[r2SCAN+rVV10] Rh_3 cluster on a 1T-PtSe₂ monolayer (remark: this method missed its lab check; reactions weren't searched for, so a lower one may exist): energy of the surface-bond-breaking configuration relative to the lowest-energy intact configuration = -2.66 eV
[LAK on r2SCAN geometries] amorphous In-Ga oxide (In:Ga = 3:1), O atom (bonded to 1 In and 2 Ga at 1.93 to 2.13 Å), defect-free, quenched sample 1 (remark: such values missed their lab check; a learned potential made the glass): ¹⁷O quadrupole coupling constant (C_Q) = 4.92 MHz